formula & symmetry & functional & formation energy per atom [eV per atom] \\
\hline
CuAsTe2 & P3m1 & HSE06 & 0.0 \\
VMnCo2 & Fm-3m & r²SCAN & -0.2 \\
Na6SnSb & P-6m2 & r²SCAN & -0.4 \\
KIrSeS & P3m1 & r²SCAN & -0.8 \\